DFT results

With GGA-PBE, we obtain for SiGe in Pm, monoclinic (+0.8% strain applied along the [010] axis) (remark: doubtful: the gap is so narrow that the bands may be inverted) a directional harmonic mean hole mass ⟨1/m_h*⟩⁻¹ of 0.141 m_0.